Calculated properties

* orthorhombic Ti2PdSi2 (space group Immm): hybrid DFT (HSE06) Θ_D (elastic) 539.7 K